Compound  Symmetry  Method  Theoretical Eg^dir [eV]  Theoretical Eg (with SOC) [eV]  Mass density [g/cm^3]  ΔE vs. competing phases [meV/atom]
LiGaGe2N4  Pmn21  HSE06  3.63  3.63  5.28  4